According to r2SCAN+rVV10, Tl₂Bi₂CuO₅ in P4, no. 75 has a net magnetization of 0.0 μ_B/atom.

According to r2SCAN, Sr3AgFe2O8 in Pmm2 has a net magnetization of 0.0 μ_B/atom.

According to PBE, Ta₃Te in Pm3̄n, no. 223 has a net magnetization of 0.0 μ_B/atom.

At the r2SCAN level, HfMoB₂ in Amm2, no. 38 shows a net magnetization of 0.0 μ_B/atom.

At the r2SCAN level, tetragonal CrB in I41/amd shows a net magnetization of 0.0 μ_B/atom.

According to PBEsol, Cs₂AgF₆ in Cmcm, no. 63 (remark: the magnetic order is undecided) has a net magnetization of 0.0 μ_B/atom.

According to r2SCAN, Ca₃LaN₃ in Pm3̄m, no. 221 has a net magnetization of 0.3 μ_B/atom.

According to r2SCAN+rVV10, BeP2O5F2 in Pbcm has a net magnetization of 0.0 μ_B/atom.

According to r2SCAN+rVV10, SnICl in Pmn2₁, no. 31 has a net magnetization of 0.0 μ_B/atom.

According to PBE, AgO in P4/mbm has a net magnetization of 0.0 μ_B/atom.

According to PBE, RbBiO₃ in R3̄, no. 148 has a net magnetization of 0.0 μ_B/atom.

According to r2SCAN, Sc₂Pt₂Al in C2/m, no. 12 has a net magnetization of 0.0 μ_B/atom.